{"formula": "C₁₀H₇N₃O₅Zn", "sg": "Cc, monoclinic", "xc": "r2SCAN+rVV10", "⟨V_Bader⟩(Zn) [Å3]": 10.0, "⟨V_Bader⟩(C) [Å3]": 8.6, "⟨V_Bader⟩(O) [Å3]": 16.5, "⟨V_Bader⟩(N) [Å3]": 12.2, "⟨V_Bader⟩(H) [Å3]": 4.1}
{"formula": "C₁₁H₁₅NO₂", "sg": "P2₁, monoclinic", "xc": "r2SCAN+rVV10", "⟨V_Bader⟩(C) [Å3]": 9.0, "⟨V_Bader⟩(H) [Å3]": 5.9, "⟨V_Bader⟩(O) [Å3]": 15.6, "⟨V_Bader⟩(N) [Å3]": 14.3}
{"formula": "Rb₂HgNiF₆", "sg": "Fm3̄m, cubic", "xc": "r2SCAN+U", "⟨V_Bader⟩(Rb) [Å3]": 24.0, "⟨V_Bader⟩(Hg) [Å3]": 17.2, "⟨V_Bader⟩(Ni) [Å3]": 8.6, "⟨V_Bader⟩(F) [Å3]": 14.1}
{"formula": "VSe₃", "sg": "P2₁/m, monoclinic", "xc": "r2SCAN+rVV10", "⟨V_Bader⟩(V) [Å3]": 10.0, "⟨V_Bader⟩(Se) [Å3]": 24.9}
{"formula": "HfTi₂Nb₃", "sg": "P1̄, triclinic", "xc": "r2SCAN meta-GGA", "⟨V_Bader⟩(Hf) [Å3]": 18.9, "⟨V_Bader⟩(Ti) [Å3]": 13.6, "⟨V_Bader⟩(Nb) [Å3]": 21.4}
{"formula": "ikaite (CaCO₃·6H₂O)", "xc": "r2SCAN+rVV10", "⟨V_Bader⟩(Ca) [Å3]": 11.7, "⟨V_Bader⟩(H) [Å3]": 1.7, "⟨V_Bader⟩(C) [Å3]": 3.0, "⟨V_Bader⟩(O) [Å3]": 16.0}
{"formula": "Hf₂V₃Ga₄", "sg": "P2₁/c, monoclinic", "xc": "r2SCAN meta-GGA", "⟨V_Bader⟩(Hf) [Å3]": 15.5, "⟨V_Bader⟩(V) [Å3]": 12.4, "⟨V_Bader⟩(Ga) [Å3]": 19.4}
{"formula": "Ti₂Mo₂Rh", "sg": "I4/mmm, tetragonal", "xc": "r2SCAN meta-GGA", "⟨V_Bader⟩(Ti) [Å3]": 9.9, "⟨V_Bader⟩(Mo) [Å3]": 17.8, "⟨V_Bader⟩(Rh) [Å3]": 20.9}
{"formula": "YCo₄Al", "sg": "F4̄3m, cubic", "xc": "r2SCAN meta-GGA", "⟨V_Bader⟩(Y) [Å3]": 13.4, "⟨V_Bader⟩(Co) [Å3]": 14.3, "⟨V_Bader⟩(Al) [Å3]": 12.8}
{"formula": "Rb₂NaVF₆", "sg": "R3̄m, rhombohedral", "xc": "r2SCAN+U", "⟨V_Bader⟩(Rb) [Å3]": 23.5, "⟨V_Bader⟩(Na) [Å3]": 7.8, "⟨V_Bader⟩(V) [Å3]": 7.6, "⟨V_Bader⟩(F) [Å3]": 14.7}
{"formula": "Y₂NiAl₄Ge₂", "sg": "I4/mmm, tetragonal", "xc": "r2SCAN meta-GGA", "⟨V_Bader⟩(Y) [Å3]": 16.5, "⟨V_Bader⟩(Ni) [Å3]": 30.6, "⟨V_Bader⟩(Al) [Å3]": 9.7, "⟨V_Bader⟩(Ge) [Å3]": 31.2}
{"formula": "C₁₁H₁₀CrO₃", "sg": "P2₁/m, monoclinic", "xc": "r2SCAN+rVV10", "⟨V_Bader⟩(Cr) [Å3]": 8.8, "⟨V_Bader⟩(H) [Å3]": 6.5, "⟨V_Bader⟩(C) [Å3]": 10.2, "⟨V_Bader⟩(O) [Å3]": 20.2}
{"formula": "Pt₂TiGa", "sg": "Pmmn, orthorhombic", "xc": "r2SCAN meta-GGA", "⟨V_Bader⟩(Pt) [Å3]": 19.5, "⟨V_Bader⟩(Ti) [Å3]": 9.1, "⟨V_Bader⟩(Ga) [Å3]": 12.0}
{"formula": "FeH₂Br₅", "sg": "P2₁/m, monoclinic", "xc": "r2SCAN+U+rVV10", "⟨V_Bader⟩(Fe) [Å3]": 12.6, "⟨V_Bader⟩(H) [Å3]": 5.9, "⟨V_Bader⟩(Br) [Å3]": 39.6}
{"formula": "ordered Mg₂.₅Zn₀.₅In₄", "sg": "I4̄, tetragonal", "xc": "r2SCAN meta-GGA", "⟨V_Bader⟩(Mg) [Å3]": 8.6, "⟨V_Bader⟩(Zn) [Å3]": 18.9, "⟨V_Bader⟩(In) [Å3]": 34.2}
{"formula": "La4SbAs2Se", "sg": "P2/m", "xc": "r2SCAN+rVV10", "⟨V_Bader⟩(La) [Å3]": 23.5, "⟨V_Bader⟩(Sb) [Å3]": 42.2, "⟨V_Bader⟩(As) [Å3]": 35.9, "⟨V_Bader⟩(Se) [Å3]": 35.5}
{"formula": "Pd₇Sb₃", "sg": "C2/m, monoclinic", "xc": "r2SCAN meta-GGA", "⟨V_Bader⟩(Pd) [Å3]": 16.8, "⟨V_Bader⟩(Sb) [Å3]": 17.7}
{"formula": "Sr₃Pt₇Ag₂", "sg": "R3̄m, rhombohedral", "xc": "r2SCAN meta-GGA", "⟨V_Bader⟩(Sr) [Å3]": 17.1, "⟨V_Bader⟩(Pt) [Å3]": 21.5, "⟨V_Bader⟩(Ag) [Å3]": 17.6}
{"formula": "Zr₂CuC", "sg": "Cmcm, orthorhombic", "xc": "r2SCAN meta-GGA", "⟨V_Bader⟩(Zr) [Å3]": 14.2, "⟨V_Bader⟩(Cu) [Å3]": 19.5, "⟨V_Bader⟩(C) [Å3]": 14.4}
{"formula": "Rb₃NbF₇", "sg": "Cm, monoclinic", "xc": "r2SCAN meta-GGA", "⟨V_Bader⟩(Rb) [Å3]": 26.3, "⟨V_Bader⟩(Nb) [Å3]": 10.6, "⟨V_Bader⟩(F) [Å3]": 16.0}
{"formula": "Ga₂PoSe₄", "sg": "I4/m, tetragonal", "xc": "r2SCAN+rVV10", "⟨V_Bader⟩(Ga) [Å3]": 13.9, "⟨V_Bader⟩(Po) [Å3]": 34.6, "⟨V_Bader⟩(Se) [Å3]": 30.7}
{"formula": "LiCoAs", "sg": "P4/nmm, tetragonal", "xc": "r2SCAN meta-GGA", "⟨V_Bader⟩(Li) [Å3]": 3.6, "⟨V_Bader⟩(Co) [Å3]": 12.6, "⟨V_Bader⟩(As) [Å3]": 26.8}
{"formula": "C₁₂H₂₄B₂F₈Na₅NdO₂₁", "sg": "R32, rhombohedral", "xc": "r2SCAN+rVV10", "⟨V_Bader⟩(Na) [Å3]": 8.1, "⟨V_Bader⟩(Nd) [Å3]": 15.0, "⟨V_Bader⟩(H) [Å3]": 4.2, "⟨V_Bader⟩(B) [Å3]": 1.0, "⟨V_Bader⟩(C) [Å3]": 6.4, "⟨V_Bader⟩(O) [Å3]": 16.2}
{"formula": "Zr₃NiRhIrAl₃", "sg": "P6̄, hexagonal", "xc": "r2SCAN meta-GGA", "⟨V_Bader⟩(Zr) [Å3]": 13.7, "⟨V_Bader⟩(Ni) [Å3]": 24.8, "⟨V_Bader⟩(Rh) [Å3]": 25.7, "⟨V_Bader⟩(Ir) [Å3]": 28.7, "⟨V_Bader⟩(Al) [Å3]": 10.2}
{"formula": "Nb₂OsB₂", "sg": "P4/mnc, tetragonal", "xc": "r2SCAN meta-GGA", "⟨V_Bader⟩(Nb) [Å3]": 11.7, "⟨V_Bader⟩(Os) [Å3]": 17.3, "⟨V_Bader⟩(B) [Å3]": 9.5}
{"formula": "Ba2PuNbO6", "sg": "C2/m", "xc": "r2SCAN+U", "⟨V_Bader⟩(Ba) [Å3]": 23.3, "⟨V_Bader⟩(Pu) [Å3]": 17.3, "⟨V_Bader⟩(Nb) [Å3]": 8.9, "⟨V_Bader⟩(O) [Å3]": 14.1}
{"formula": "ZrZnSb₂", "sg": "Amm2, orthorhombic", "xc": "r2SCAN meta-GGA", "⟨V_Bader⟩(Zr) [Å3]": 15.6, "⟨V_Bader⟩(Zn) [Å3]": 16.0, "⟨V_Bader⟩(Sb) [Å3]": 29.2}
{"formula": "La₄FeIn", "sg": "Immm, orthorhombic", "xc": "r2SCAN meta-GGA", "⟨V_Bader⟩(La) [Å3]": 29.1, "⟨V_Bader⟩(Fe) [Å3]": 22.8, "⟨V_Bader⟩(In) [Å3]": 43.3}
{"formula": "LaGaSi", "sg": "Pmma", "xc": "r2SCAN meta-GGA", "⟨V_Bader⟩(La) [Å3]": 23.4, "⟨V_Bader⟩(Ga) [Å3]": 22.1, "⟨V_Bader⟩(Si) [Å3]": 22.2}
{"formula": "orthorhombic CsPbBr₃", "sg": "Pnma, orthorhombic", "xc": "r2SCAN+rVV10", "⟨V_Bader⟩(Cs) [Å3]": 40.2, "⟨V_Bader⟩(Pb) [Å3]": 24.7, "⟨V_Bader⟩(Br) [Å3]": 42.5}
{"formula": "MgZr4Zn3", "sg": "P4/mmm", "xc": "r2SCAN meta-GGA", "⟨V_Bader⟩(Mg) [Å3]": 6.7, "⟨V_Bader⟩(Zr) [Å3]": 19.6, "⟨V_Bader⟩(Zn) [Å3]": 22.6}
{"formula": "Pb3CdI2Cl6", "sg": "C2/m", "xc": "r2SCAN+rVV10", "⟨V_Bader⟩(Pb) [Å3]": 25.3, "⟨V_Bader⟩(Cd) [Å3]": 16.4, "⟨V_Bader⟩(I) [Å3]": 49.3, "⟨V_Bader⟩(Cl) [Å3]": 33.3}